First-principles data

r2SCAN meta-GGA gives the (2-1-13) surface of AlTiO3 (space group R-3) an E_surf of 1.63 J/m².
r2SCAN meta-GGA gives ordered CdTe0.5S0.5 (space group Pna21) a shear modulus of 15 GPa and a Young's modulus E of 42 GPa.
r2SCAN meta-GGA predicts that S5Y2Zn2 (space group C2/c) has an E_f of -1.69 eV per atom.
the study of a defect in HSE06 (with r²SCAN's lattice and size correction) predicts that arsenic at the selenium position (As_Se) in KScSe2 (space group R-3m) has a depth of the defect donor level from the conduction band edge (HSE06 hybrid functional) of 1.65 eV and a defect acceptor ionization energy EA − EV calculated with HSE06 of 0.70 eV.
r²SCAN+rVV10 predicts that BeGeK2Te4 (space group I-42m) has a magnetic moment of 0.00 μB/atom.
r²SCAN+rVV10 predicts that Ca7Cl4Cu6NaO12 (space group Amm2) has a mean specific surface energy of the Wulff polyhedron of 0.54 J/m², a Wulff area ratio A_{hkl}/A_total for the dominant form of 69 %, an ECS flatness of 4.59, an equilibrium crystal shape (ECS) elongation of 1.02, a sphericity Ψ of the equilibrium particle shape of 0.64 and a formation energy of a 5 nm nanoparticle of -2.022 eV per atom.
r2SCAN meta-GGA predicts that the (311) surface of Co5Hf (space group F-43m) has an E_surf of 2.41 J/m².
r2SCAN meta-GGA gives AlCaLiMg2N4Sr (space group P21/m) a volume per atom of 12.9 Å^3/atom.
r²SCAN+rVV10 predicts that Rb2SnTe3 (space group C2/m) has a magnetic moment of 0.00 μB/atom.
RPBE gives the (001) surface of BiLa2Pb (space group I41/amd) a ΔE_N (RPBE) of -0.82 eV.
r2SCAN meta-GGA predicts that CoFeMnTi (space group F-43m) has a magnetic moment of 1.26 μB/atom.
r2SCAN meta-GGA predicts that the (11-21) surface of BCaPd2 (space group P6222) has an E_surf of 1.33 J/m².
r2SCAN meta-GGA gives Ni2Si (space group P-62m) a B0 of 216 GPa. When Ni2Si (orthorhombic Pbnm, Pnma) is measured, the bulk modulus is 147 GPa (x-ray diffraction).
r²SCAN+rVV10 gives As2Ga2Se5Sr6 (space group R-3m) a computed band gap of 0.15 eV.
DFT (PBEsol) predicts that perovskite-type O3RbTa has a magnetic moment of 0.00 μB/atom.
r2SCAN meta-GGA gives the (01-12) surface of AlCoGa15Ir14 (space group R3m) an E_surf of 1.71 J/m².
r²SCAN+rVV10 predicts that NaOH (space group P21/c) has a B0 of 42 GPa.
r2SCAN meta-GGA predicts that Ni2P4Sr (space group I4/mmm) has a volume per atom of 16.9 Å^3/atom.
r²SCAN+U predicts that Ba2NiIrO6 (space group P3m1) has a maximum on-site magnetic moment of 1.76 μ_B, a volume magnetization μ0M of 0.06 T, an absolute value of the spin polarization at EF of 48 % and an energy of the lowest non-ferromagnetic order relative to the ferromagnetic state of -13 meV per magnetic atom.
r²SCAN+rVV10 predicts that AsPSi7Zn (space group R3m) has a volume per atom of 20.2 Å^3/atom.
HSE06 hybrid DFT predicts that ClGaH2O2 (space group Cc) has a computed Eg^dir of 4.83 eV and a computed SOC-corrected band gap of 4.80 eV.
r²SCAN0 gives scheelite GeHfO4 a computed band gap of 7.58 eV.
r2SCAN meta-GGA predicts that CaF4LaO4PZn (space group I-4) has a volume per atom of 12.7 Å^3/atom.
r²SCAN+rVV10 gives Al5GaSe6 (space group C2/m) a volume per atom of 25.0 Å^3/atom.
HSE06, as a correction to r²SCAN+rVV10 gives the (0001) surface of ilmenite-type AsLiO3 (against: InP) an ionization potential from the HSE06 hybrid functional of 7.56 eV and an E_vac − EC (HSE06) of 1.70 eV.
r2SCAN meta-GGA predicts that Hg3Nb2Re4Ti4V2 (space group Cmmm) has an E_f of -0.25 eV per atom.
r²SCAN+U+rVV10 predicts that O13Sr2Ti6 (space group C2/m) has a B0 of 138 GPa.
r2SCAN meta-GGA gives BiCa2O6Ta (space group R3) a computed band gap of 3.43 eV.
r2SCAN meta-GGA gives GdGe39SbSe31Te8 (space group P1) (remark: the magnetic order is undecided) a maximum on-site magnetic moment of 7.01 μ_B, a volume magnetization μ0M of 0.04 T and an energy of the lowest non-ferromagnetic order relative to the ferromagnetic state of 0.0 meV per magnetic atom.
r²SCAN+rVV10 predicts that GaO(NH2) (space group P2) has a ρ_calc of 4.02 g/cm^3 and an E_coh per atom of 4.02 eV per atom.
r2SCAN meta-GGA predicts that the (001) surface of CCaIr2 (space group P4/mmm) has a work function φ of 1.50 eV.
r²SCAN+rVV10 gives the (111) surface of K2Pb2Te3 (space group I213) (remark: perhaps lowered by a distortion) an E_surf of 0.36 J/m².